tetragonal La$_{2}$Lu$_{2}$SiGeO (I4mm) | r2SCAN | atomic volume: 23.2 Å³/atom
rhombohedral WTi$_{2}$Mo$_{2}$C$_{5}$ (R3m) | PET-OMAD-S (machine-learned potential) | atomic volume: 10.1 Å³/atom
rhombohedral Y$_{4}$SeO$_{2}$ (R-3m), -0.5% isotropic strain within the (11-20) plane | HSE06 | atomic volume: 19.3 Å³/atom
Zr4MoCo (I422) | PET-OMat-S (machine-learned potential) | atomic volume: 19.9 Å³/atom